First-principles data

With PBEsol (partly with r²SCAN force constants) + T-matrix and Boltzmann transport, we obtain for chromium on the silicon site (CrSi) in 3C-SiC (charge +2, no free-carrier scattering) (remark: the same calculation in r2SCAN missed its lab check on dopants that give free carriers; the defect's scattering is probably a little low; may not be converged in the phonon mesh; from a small supercell, whose images affect the defect strongly) a defect density threshold for 10% suppression of κph at room temperature of 7.5e+18 cm⁻³ and a defect density threshold for 50% suppression of κph at room temperature of 1.2e+20 cm⁻³.